compound & space group & case & theory & remark & result \\
\hline
amorphous HfO2 with 6.7 OH/nm² & - & reaction [C4H9O3P]H* + MoCl5 → [C4H9O3P]MoCl4* + HCl at a full inhibitor layer of butylphosphonic acid (bound by BuPO3H2 + OH* → PC4H10O3* + H2O; 3.3 per nm²), less one molecule per cell,, surface cell area 1.19 nm² & r2SCAN+rVV10 & not checked against measurements; from a constrained structure, not a true saddle; one patch of a glass that a learned potential made; the true top may be higher & transition-state energy (relative to the separated reactants) 0.38 eV; activation barrier (from the adsorbed state) 1.81 eV \\
cyclo-C(CH2CH3)CH2CH2CH2CH adsorbed on Ir(111) & - & - & detailed balance with unit sticking on rev-vdW-DF2 & this method missed its lab check on binding energies & log10 of the desorption rate constant in s⁻¹ (200 °C) 2.8; log10 of the desorption rate constant in s⁻¹ (300 °C) 5.6; log10 of the desorption rate constant in s⁻¹ (400 °C) 7.5 \\
indium(III) phosphide & - & point defect Pt_In, 1E20 defects/cc, defect charge -1, free-carrier scattering off & HSE06 (partly with r2SCAN force constants) + T-matrix and Boltzmann transport & the same calculation in r2SCAN missed its lab check on dopants that give free carriers; the defect's scattering is probably a little low; rough, as its electronic state depends on the k-points; the force constants are rough & lattice thermal conductivity at 300 K (free paths limited by boundaries to 20 nm) 3.51 W/(m K); lattice thermal conductivity at 300 K (free paths limited by boundaries to 100 nm) 6.88 W/(m K); lattice thermal conductivity at 300 K (free paths limited by boundaries to 1000 nm) 11.7 W/(m K) \\
metathesis reaction IrF6 + BCl3 → IrClF5 + BCl2F in the gas phase & - & - & PW6B95-D3(BJ)//ωB97X-D3(BJ) & not checked against measurements; strong spin-orbit coupling is left out & reaction enthalpy at 298 K -101.2 kJ/mol \\
hexagonal tantalum mononitride & No. 187 & WC-type, (0001)[2-1-10] shear, other stress components relaxed & r2SCAN & - & strain energy (at 1.4% shear strain) 1.7 meV/atom; strain energy (at 3.5% shear strain) 10.3 meV/atom; strain energy (at 7% shear strain) 40.6 meV/atom; strain energy (at 10.5% shear strain) 89.3 meV/atom; strain energy (at 14% shear strain) 154.0 meV/atom \\
amorphous Si2N2O surface terminated with 1.7 NH2, 3.4 OH and 3.4 NH groups per nm² & - & reaction C3H9OSi* + H* → C3H10OSi at a full inhibitor layer of (dimethylamino)trimethylsilane (bound by SiMe3(NMe2) + H* → SiC3H9* + C2H7N; 2.5 per nm²), surface cell area 1.18 nm² & transition-state theory on r2SCAN+rVV10 & this method missed its lab check on layers' densities and losses; an upper limit; from a constrained structure, not a true saddle; its edge-sharing tetrahedra may be unusually reactive; one patch of a glass that a learned potential made; the loss may only thin the layer; the slab has a lower form; with estimated vibrations & log10 of the net rate per site in s⁻¹, ignoring competing reactions (150 °C) -31.1; log10 of the net rate per site in s⁻¹, ignoring competing reactions (250 °C) -22.6; log10 of the net rate per site in s⁻¹, ignoring competing reactions (350 °C) -16.8; log10 of the net rate per site in s⁻¹, ignoring competing reactions (450 °C) -12.6 \\
Zr adatom on freestanding monolayer 1T-ZrS2 & - & - & HSE06 & such values missed their lab check & transition level above valence band (0/-1) 1.74 eV; transition level below conduction band (0/-1) 0.32 eV; transition level relative to the vacuum level (0/-1) -5.37 eV; transition level above valence band (-1/-2) 2.09 eV; transition level below conduction band (-1/-2) -0.03 eV; transition level relative to the vacuum level (-1/-2) -5.02 eV \\
HfZrO4 & Cmmm & Y on Hf's site, in the growth that favours it most, with chemical potentials relative to the elements of -8.3 eV for Y and -9.21 eV for Hf & r2SCAN with HSE06 band edges & the host itself is unstable; the chemical potentials are unsure; not checked against measurements & formation energy with Fermi level at valence band top (charge +1) 2.29 eV; formation energy with Fermi level at valence band top (charge -1) 2.60 eV; formation energy with Fermi level in mid gap -0.05 eV \\
one H sitting in an O vacancy of amorphous In-Ga oxide having In:Ga = 1:5 & - & average of 9 sites, each surrounded by 1 In + 2 Ga & HSE06 & a learned potential made the glass; not checked against measurements & reaction energy per H of filling the vacancy from H2 gas (negative if favourable) (charge 0 when empty and +1 when filled, Fermi level at the conduction band minimum) 0.07 eV \\
pair of neutral Y and Rh atoms in vacuum & - & different orbitals for different spins, lowest state found & scalar-relativistic r2SCAN & spin-contaminated, so the true ground state's may differ & net number of unpaired spins (0.35 Å apart) 0.00; net number of unpaired spins (0.4 Å apart) 2; net number of unpaired spins (1.5 Å apart) 0.00; net number of unpaired spins (1.6 Å apart) 0.00 \\
SiH(NMe2)3 adsorbed on bare α-Al2O3(0001) & - & coverage 0.73 × 10¹⁴ cm⁻², molecular state & ωB97M-V//r2SCAN+rVV10 & not checked against measurements & adsorption energy (negative if bound) -2.56 eV \\
Sr-deficient perovskite SrTiO3 with 1 Sr-site vacancy and 2 Sr-site Nd per 4 f.u. & - & most favorable arrangement found, cell and ions relaxed, space group Cm (No. 8), referred to pseudo-cubic axes a ≤ b ≤ c & LDA & not checked against measurements; the cell is polar, so this may be a frozen ferroelectric's response; omits the quantum motion that keeps real SrTiO3 non-polar; includes local shifts around the defects & ionic polarization from formal charges 7.6 μC/cm² \\
gaseous InF3(C2H4) & - & - & PBE0-D3(BJ) & - & dipole moment 4.59 D; HOMO energy -9.97 eV; computed HOMO-LUMO gap 7.72 eV; zero-point energy 152.9 kJ/mol; standard entropy at 298 K 417 J/(mol K); harmonic wavenumber of the strongest infrared band 606 cm-1 \\
reaction chd* → cyclo[CH2CHCHCHCHCH]* + H* on Al-terminated RuAl(100) & - & chd: 1,3-cyclohexadiene & RPBE//rev-vdW-DF2 & the program warned about an electronic state & activation barrier from the adsorbed reactant 1.10 eV; energy of the transition state relative to the gas-phase reactant 0.38 eV \\
the reaction SiBr3Cl* → SiBr2Cl* + Br* on Si-terminated ZrSi2(021) (axes c < a < b) & - & - & RPBE//rev-vdW-DF2 & the reactant is unbound in this method, so this means little & activation barrier from the adsorbed reactant 0.35 eV \\
YAG (yttrium aluminum garnet) & No. 230 & point defect Zr_Y, at the chemical-potential limit giving the lowest formation energy, Δμ(Zr) = -0.87 eV, Δμ(Y) = -2.3 eV (elemental references) & r2SCAN with HSE06 band edges & not checked against measurements & formation energy with Fermi level at valence band top (charge +1) -4.21 eV; formation energy with Fermi level at valence band top (charge 0) 0.76 eV; formation energy with Fermi level at valence band top (charge -1) 6.91 eV; formation energy with Fermi level in mid gap -1.09 eV \\
pair of neutral Ba and Ir atoms in vacuum & - & lowest electronic state found, head-on collision, vs. center-of-mass energy & scalar-relativistic LDA & not checked against measurements; lacks spin-orbit coupling, which matters here & distance of closest approach (at 1 eV) 1.778 Å; distance of closest approach (at 3 eV) 1.734 Å; distance of closest approach (at 10 eV) 1.631 Å; distance of closest approach (at 30 eV) 1.471 Å; distance of closest approach (at 100 eV) 1.242 Å \\
monoclinic IGZO & No. 10 & Sn_In-Li_Zn complex, cation-ordered structure, lowest-energy configuration for each charge state & HSEsol & the pair may not be bound; not checked against measurements & transition level above valence band (+2/+1) 0.01 eV; pressure coefficient of the transition level's height above the valence band (+2/+1) -26 meV/GPa; pressure coefficient of the transition level's depth below the conduction band (+2/+1) 49 meV/GPa \\
elementary step SiH3OCH(CH3)2* → SiH2OCH(CH3)2* + H* over the silicon-terminated (021) facet of C49-phase TiSi2 (axis convention a < c < b) & - & - & rev-vdW-DF2 & the barrier may be too low, as DFT didn't follow the whole path & Si-H distance in the transition state (breaking bond) 1.71 Å; magnitude of the transition state's imaginary frequency (rigid slab) 173 cm-1; net Bader charge on the adsorbate in the transition state -0.25 e; zero-point correction to the forward barrier -0.07 eV \\
amorphous SiO2 with 4.1 OH/nm² & - & reaction O-H* + MoCl5 → O-MoCl4* + HCl at a full inhibitor layer of (3-aminopropyl)triethoxysilane (bound by APTES + H* → SiC7H18NO2* + C2H6O; 1.4 per nm²), 10 Pa gas pressure, 1.45 nm² cell & transition-state theory on optB88-vdW//r2SCAN+rVV10 & not checked against measurements; an unconfirmed saddle; one patch of a glass that a learned potential made; the separated products may be too high; the slab has a lower form; with estimated vibrations & log10 of the net rate per site in s⁻¹, ignoring competing reactions (250 °C) -2.1; log10 of the net rate per site in s⁻¹, ignoring competing reactions (400 °C) -2.0; log10 of the net rate per site in s⁻¹, ignoring competing reactions (550 °C) -1.9 \\
P at the Σ5 (310)[001] symmetric tilt grain boundary in bcc Mo & - & 1.27 solute atoms per nm² & RPBE & the same calculation in r2SCAN missed its lab check & segregation energy from its most stable site in bulk Mo (negative if bound) (most stable site) -1.56 eV \\
single Al impurity atom in glassy SiOₓ with x = 1.5 & - & charge state q = +1, lowest-energy site per supercell, averaged over supercells & r2SCAN & the glass is a bond-switching model & net spin moment 0 μB \\
Me-amd adsorbed on Ni-terminated δ-Ni2Si(100) (axes b < a < c) & - & Me-amd: N,N'-dimethylacetamidinate & RPBE//rev-vdW-DF2 & the same calculation in rev-vdW-DF2 missed its lab check & formation energy (against CH4(g), NH3(g) and H2(g)) 4.87 eV \\
HfO2 on InGa3Zn2O8 (both amorphous) & - & added N atom (bonded to 1 O at 1.49 Å, 2 Ga at 1.97 Å and 1 In at 2.31 Å; 6.7 Å into the amorphous InGa3Zn2O8 from the interface) at an O vacancy with added N (charge +1; 6.7 Å into the amorphous InGa3Zn2O8 from the interface) in a stack & HSE06 ΔSCF & atoms' shifts narrowly missed their lab check; one small model of the interface; includes a wider rearrangement of the stack & core-level N 1s binding energy (from the valence band maximum of amorphous InGa3Zn2O8, calibrated to one measured line) 397.03 eV \\
second transition state in the aqueous cleavage of the Si-H bond of Si(OSiH3)2(SiH3)-H (a cluster model of silicon's native oxide) by HF2⁻ & - & 3 further explicit waters, etchant at 1 mol/L, associative path; at this point: Si-F forms, Si-O breaks and H transfer & B3LYP-D4/C-PCM & - & Si-H distance (bond to the leaving group) 1.473 Å; magnitude of the imaginary frequency 56 cm-1; Si-F distance (forming bond) 3.501 Å; angle between the forming bond and the bond to the leaving group 119 degrees \\
Si(100)-(2×1), with one H on each dimer atom & - & band of the bend of CH bonded to two C and Ru (mixed with the C-C stretch of CH bonded to two C and Ru; the 4th highest in wavenumber of 6 such; 2 modes per cell) at the reacting site after the step Si-H* + RuCp2 → Si-Ru(C5H5)* + CpH, 1.2 nm² cell & PBEsol & not checked against measurements; the product may have lower forms; rough, from few k-points & infrared intensity (per cell, summed over both in-plane directions) 21 km/mol \\
amorphous InGaZnO_x (In/Ga/Zn molar ratio 1/3/6) & - & Zn atom (bonded to 4 O; to 5 O without the defect; 3.48 Å from the defect) at an O vacancy (charge +2; the missing O was bonded to 1 In and 2 Zn; nearest metals In at 2.1 Å, Zn at 2.3 Å, Zn at 3.0 Å, Ga at 3.3 Å and Zn at 3.4 Å) & r2SCAN & not checked against measurements; a learned potential made the glass; without the cell's charged background, about 0.2 eV higher per unit of positive charge; with the core hole its sign may differ & initial-state Zn 1s binding-energy shift (relative to its element's mean in the defect-free film) -0.33 eV; initial-state Zn 1s binding-energy shift (relative to the same atom without the defect) 0.26 eV \\
inward nitrogen diffusion at TaSi2(10-12) (Si-terminated) & - & 1.0 N atoms/nm², from the lowest-energy site within 2.15 Å below the surface to the lowest-energy site at a depth of 2.15–4.3 Å & RPBE + harmonic transition-state theory on rescaled rev-vdW-DF2 geometries and vibrations & not checked against measurements; rough, as the saddle is mainly a motion of other atoms; the saddle leads to a state with a displaced host atom & log10 of the rate constant in s⁻¹ (200 °C) 0.0; log10 of the rate constant in s⁻¹ (300 °C) 2.3; log10 of the rate constant in s⁻¹ (400 °C) 3.9 \\
reaction of adsorbed H2O with adsorbed Cl to give adsorbed HCl and OH on the Si-terminated hexagonal MoSi2(10-11) surface & - & - & optB88-vdW//rev-vdW-DF2 & not checked against measurements & reaction energy (each species adsorbed separately) 0.24 eV \\
wurtzite AlN with Zn on 8.33% of the cation sites and Hf on 8.33% of the cation sites & - & (0001) film at -3% biaxial strain, one quasi-random Al40Zn4Hf4N48 cell & r2SCAN & not checked against measurements & lattice constant a 3.071 Å; lattice constant c 5.116 Å \\
B-doped layered hexagonal Ga0.75Sc0.25N (2.08% of cation sites, layers held flat) & - & fully relaxed, single Ga35Sc12BN48 SQS & r2SCAN+rVV10 & - & effective coordination number of N 3.7; mean bond length of N 1.972 Å \\
amorphous In-Ga oxide (In:Ga = 1:1) & - & Ga atom (bonded to 4 O; 2.98 Å from the defect) at interstitial H (charge +1; as a hydroxyl; nearest metals Ga at 2.4 Å, In at 2.7 Å, Ga at 3.0 Å, Ga at 3.0 Å and In at 3.1 Å) & r2SCAN & not checked against measurements; a learned potential made the glass; without the cell's charged background, about 0.2 eV higher per unit of positive charge; with the core hole its sign may differ & initial-state Ga 1s binding-energy shift (relative to its element's mean in the defect-free film) 0.27 eV; initial-state Ga 1s binding-energy shift (relative to the same atom without the defect) 0.03 eV \\